Calculated properties

With binary-encounter-Bethe (BEB) theory on Hartree-Fock orbitals with an ωB97M-V threshold, we obtain for gaseous Fe(CO)2(NO) (name: dicarbonyl(nitrosyl)iron) (remark: not checked against measurements; its ionization threshold is unsure; Hartree-Fock's electronic state may differ from DFT's; spin-contaminated) a peak electron-impact total ionization cross section (TICS) of 10.4 Å² and an electron energy at the peak of the ionisation cross section of 102 eV.

With LDA, we obtain for a rutile cell of 8 TiO₂ formula units with 1 Ti replaced with Al and 1 H inserted interstitially ((001) film at a biaxial strain of 0%, lowest-energy atomic arrangement found, space group P1, ideal rutile basis with a ≤ b) (remark: the same calculation in r2SCAN+rVV10 missed its lab check; r2SCAN+rVV10 missed a lab check of how strain shifts anatase's soft mode; undoped rutile TiO2 comes out much too soft) a wavenumber of the soft transverse optical phonon polarised along a of 48 cm⁻¹, a frequency of the soft mode polarized along b of 48 cm⁻¹, a frequency of the soft mode polarized along c of 110 cm⁻¹, a soft-mode fraction of the ionic dielectric tensor component ε_ion,aa of 0.31, a proportion of the ionic dielectric response along b arising from the soft phonon of 0.35 and a soft-mode share of the c-axis lattice permittivity of 0.21.

Calculations on the reaction B-C + H2O → B-OH + H-C of one molecule with one B-C bond in amorphous SiBCN network in which 8% of the atoms are hydrogen (simulation cell Si₂₈B₂₄N₅₄C₈H₁₀) (single typical site: bond length 1.61 Å, B under attack with 2 N and 1 C neighbors, departing C with 1 B and 3 Si neighbors at 102°, 110° and 132° to the bond) with r2SCAN on r2SCAN+rVV10 geometries (remark: not checked against measurements; the glass is a bond-switching model; this glass's gap and easiest reactions may be those of defects) yield an initial-state energy (molecule next to the bond) referenced to the free gas and the bare glass of -0.48 eV.

Calculations on RuO4 adsorbed on a full inhibitor layer of (dimethylamino)trimethylsilane (bound by SiMe3(NMe2) → SiC5H14N* + ½ H2; 1.9 per nm²), less one molecule per cell, on clean ruthenium (0001) surface (cell footprint 1.57 nm²) with r2SCAN+rVV10 yield a shortest oxygen–ruthenium distance, from the molecule to the surface of 1.94 angstrom, a vertical distance of the precursor's Ru above the undisturbed layer's highest heavy atom of -1.8 angstrom and a net charge of the adsorbed molecule by Bader charge analysis of -1.47 e.

Calculations on the etch step CCl4(g) → CCl3 (on 1 Ga and 1 O) + Cl (on 2 Zn) (CCl4 breaking its C-Cl bond) on bare amorphous InGaZnO4 (1.16 nm² cell) with transition-state theory on HSE06-D3(BJ)//r2SCAN+rVV10 (remark: not checked against measurements; one patch of a glass that a learned potential made; the saddle may be that of another motion) yield a log10 r (r in s⁻¹ per free site) from the gas phase at 1 Torr, 600 °C of 3.7, a lg(k/s⁻¹) at 25 °C, reactant already adsorbed of 2.3, a lg(k/s⁻¹) at 250 °C, reactant already adsorbed of 6.9 and a lg(k/s⁻¹) at 600 °C, reactant already adsorbed of 9.3.

Calculations on the band of the skeletal bend at CH bonded to two C (mixed with the skeletal bend at C bonded to two C and N; the 3rd highest in wavenumber of 5 such; one mode per cell) at the reacting site after the step aniline → NHPh* + H* (aniline dissociates at a bond to H) on adsorbate-free Cu(111) (cell covering 0.9 square nanometres) with rev-vdW-DF2 (remark: such values missed their lab check in r2SCAN+rVV10; the product may have lower forms) yield a harmonic normal-mode frequency of 680 cm⁻¹.

Calculations on cation-anion co-doped m-HfO₂ (P21/c), La on 3.12% of cation sites, F on 1.56% of anion sites (zero stress, one Hf₃₁LaO₆₃F special quasirandom structure (SQS)) with r2SCAN+rVV10 yield an ECN(La) of 6.8, a mean bond length around La of 2.340 angstrom, an ECN(Hf) of 6.7, a mean bond length around Hf of 2.128 angstrom, an ECN(O) of 3.4 and a mean bond length around O of 2.132 angstrom.

With HSE06 ΔSCF on r2SCAN+rVV10 geometries, we obtain for an S atom (bonded to C, and to Si of the surface) of intact adsorbed COS on bare Si(100), with buckled dimers (p(2×2)) (coverage 0.85 per nm²) (remark: not checked against measurements; partly dissociated, with a bond stretched by over 18%) a S 2p3/2 CLS vs. C-bonded S in gas-phase COS of -3.93 eV.

Calculations on a polycrystalline gold line, fcc, with a 1 nm non-conducting liner (AR = 2 (depth/width), T = 295 K, fully diffuse walls (p = 0), grain size equal to line width) with LAK + a Boltzmann-Landauer line model (remark: not checked against measurements; some of the line model's inputs missed their lab checks; the functionals differ widely on the bulk resistivity; the grain boundaries' resistance may not be converged; the grain boundaries' resistance may depend on the cell) yield a R/L at 8 nm trench width of 2040 Ω/μm, a R/L at 10 nm trench width of 994 Ω/μm, a R/L at 15 nm trench width of 296 Ω/μm, a R/L at 20 nm trench width of 133 Ω/μm, a R/L at 50 nm trench width of 13.4 Ω/μm and a R/L at 12 nm trench width of 569 Ω/μm.

With DD-PBE0 on r2SCAN+rVV10 geometries, we obtain for a coherent rutile TiO₂/SiO₂ multilayer with periodic (001) stacking (P21/c symmetry, alternating blocks of 2 and 1 cation planes, mechanically free) (remark: not checked against measurements) a calculated VBM–CBM gap of 2.9 eV.

With HSE06-D3(BJ)//r2SCAN+rVV10, we obtain for the reaction O-H* + MoCl5 → O-MoCl4* + HCl (first ligand exchange) on hydroxylated monoclinic HfO₂(1̄11) surface with terminal and bridging OH densities of 2.3 and 2.3 nm⁻², respectively (cell cross-section 1.31 nm² parallel to the surface) (remark: r2SCAN+rVV10 missed its lab check on barriers; a higher saddle may lie on the way; a lower path may exist; no saddle was found; other bonds change too) an activation barrier relative to the start of the reaction pathway of 1.23 eV.

With PBEsol on rescaled r2SCAN geometries, we obtain for an unsupported 0.67-nm-thick nanosheet with (111) faces, made of niobium (space group Im3̄m, cubic) (at 300 K, for charge transport in the [12̄1] direction in a slab of 7 atomic planes) (remark: not checked against measurements; functionals differ widely on its moments) a ballistic conductance per unit width at E − EF = -0.2 eV of 7.13 G₀/nm, a ballistic conductance per unit width at E − EF = -0.1 eV of 5.56 G₀/nm, a ballistic conductance per unit width at E − EF = +0.1 eV of 6.35 G₀/nm and a ballistic conductance per unit width at E − EF = +0.2 eV of 6.47 G₀/nm.

Calculations on the reaction aniline → NHPh* + H* (by N-H scission, opening one of the surface's Si-O bonds) on dehydrated surface of amorphous SiO₂ bearing strained, exposed Si centers and 1.4 free OH groups per square nanometer (cell footprint 1.45 nm²) with ωB97M-V//r2SCAN+rVV10 (remark: not checked against measurements; one patch of a glass that a learned potential made; the slab has a lower form) yield a ΔE, separated reactants → adsorbed products of -2.02 eV.

With optB88-vdW//r2SCAN+rVV10, we obtain for Mo(CO)6 adsorbed on a full inhibitor layer of 2,2,6,6-tetramethyl-3,5-heptanedione (enol) (bound by Hthd → C11H19O2* + ½ H2; 1.3 per nm²), less one molecule per cell, on clean molybdenum (110) surface (cell footprint 1.54 nm²) (remark: not checked against measurements; the adsorbed molecule has taken so much charge that it has all but reacted) a molecular adsorption energy, E(surface + molecule) − E(surface) − E(molecule) of -4.50 eV.

Calculations on polar orthorhombic (Pca21) ZrO2 with Ti on 6.25% of the cation sites (stress-free, one quasi-random Zr30Ti2O64 cell, uniform polarization reversal with oxygen crossing the cation planes, through Pbcm) with LDA (remark: not checked against measurements) yield a ΔEsw (switching barrier) of 117.1 meV per formula unit, a relative energy of the reversed state (initial state = 0, dopants not redistributed) of 0.1 meV per formula unit and a c-axis spontaneous polarization, half the polarization change on switching of 66.6 μC/cm2.

Calculations on the gas-phase reaction HfI4 + Si(OH)(NH2)3 → Hf(OSi(NH2)3)I3 + HI (second reactant: a molecular model of a silanol on nitride; surface modeled: silicon nitride) with r2SCAN-D4//ωB97X-D3(BJ) (remark: not checked against measurements; another of the model's groups binds in the highest saddle, which may lie too low) yield an activation enthalpy at 298 K relative to the separated reactants on the singlet surface of -47.2 kJ mol⁻¹.

With PBEsol, we obtain for w-Al₀.₆₇Sc₀.₃₃N:La with La at 8.33% of cation sites ((0001) film, 0% biaxial strain, one Al₂₈Sc₁₆La₄N₄₈ SQS) (remark: not checked against measurements) an open-circuit longitudinal sound velocity along the c axis of 7.89 km/s.

Calculations on the etch step *Ga + *NH2 + HF(g) → *Ga-F + NH3(g) (HF turning NH2 into NH3; once the site has reacted with 2 HF) on bare (101̄0) surface of GaN (computational cell spanning 0.99 nm² in the surface plane) with RPBE//r2SCAN+rVV10 (remark: not checked against measurements; a better way to the gas may need less) yield an E_des of the gaseous product of 0.92 eV.

With r2SCAN + T-matrix and Boltzmann transport, we obtain for a tin substitutional on indium in zinc blende indium arsenide (1×10²⁰ cm⁻³ of defects in the +1 charge state, neglecting phonon-carrier scattering) (remark: this method missed its lab check on dopants that give free carriers; the host's gap nearly or wholly closes in this functional) a lattice thermal conductivity at 300 K with defect scattering from the mass difference only of 24.1 W/(m·K).

Calculations on an O atom (bonded to 2 In, 1 Ga and 1 Zn; to 3 In and 1 Ga without the defect; 3.57 Å from the defect) at interstitial H (charge -1; as a hydroxyl; nearest metals Ga at 2.3 Å, In at 2.5 Å, In at 2.5 Å, In at 2.8 Å and Ga at 2.9 Å) in amorphous In-Ga-Zn oxide (In:Ga:Zn = 3:1:1) with r2SCAN (remark: such values missed their lab check; a learned potential made the glass; it may ionize in a larger cell; metals trap two of the electrons, and in HSE06 such forms are almost never as stable as charge +1; includes a lasting rearrangement of the glass) yield a ¹⁷O NMR quadrupolar coupling parameter C_Q of 1.69 MHz and an EFG asymmetry parameter η of 0.70.

With ωB97M-V//ωB97X-D3(BJ), we obtain for gaseous WF4(OH)⁻ (anion of: tetrafluoro(hydroxo)tungsten) (remark: a ground state's spin is unsure) a lowest-energy spin multiplicity of 3.

With HSE06, we obtain for Fe on Ga's site next to interstitial H in beta-Ga2O3 (space group C2/m) (charge +1, spin 5/2, on the Ga site with 6 O at a mean 2.00 Å, about Cs symmetry, nucleus: O with 1 H at 1.05 Å, 2 Ga at 1.93 Å and 1 Fe at 2.16 Å, 2.16 Å from the atom with the most spin) an atomic p spin population ρp (PAW sphere) of 0.037 electrons.

With harmonic transition-state theory on rev-vdW-DF2, we obtain for the process Mo(NH₃)Cl₂(a) → Mo(HCl)(NH₂)Cl(a) on a β-Mo₂N(001) slab terminated by Mo/N (remark: this method missed its lab check on barriers) a log10 of the forward rate coefficient in s⁻¹ at 200 °C of -3.1, a log10 of the forward rate coefficient in s⁻¹ at 300 °C of -0.3, a log10 of the forward rate coefficient in s⁻¹ at 400 °C of 1.6 and a decadic logarithm of the backward rate coefficient in s⁻¹ at 300 °C of 10.2.

Calculations on Si₀.₅Ge₀.₅(100)-(2×1) with Cl-capped dimers (one Cl per dimer atom) and adsorbed F₂ (intact molecule, surface coverage 0.82 nm^-2) with r2SCAN+rVV10 (remark: not checked against measurements; one random arrangement of the alloy; at best metastable, as a reacted form is lower in r2SCAN+rVV10) yield an adsorbate binding energy Eb (more negative = stronger binding) of -0.15 eV.